First-principles data

When a Re-on-Hf substitution (Re_Hf) in monoclinic HfO₂ in P2₁/c (spin magnetic moments of 2 and 3 μB in charge states +1 and 0, respectively) is calculated with HISS + one-dimensional multiphonon theory with HSE06 coupling (remark: a lower electronic state was found; other routes probably dominate; depends on where the coupling is taken; such values missed their lab check badly, and real capture can be far faster), the direct nonradiative multiphonon electron capture cross section at T = 300 K, initial charge state +1 is 5.1e-18 cm².